DFT results

PBEsol run on tetragonal CdFe2O4 (cadmium iron oxide) [I41/amd], Cr atom occupying a Fe lattice site (CrFe), 1/8 substitution finished: unit cell dimension a = 6.060 angstrom, unit-cell parameter c = 8.805 angstrom, average of the 6 shortest interatomic distances from the doping site = 1.967 angstrom, ΔV/V (per-atom volumes) = -0.263 %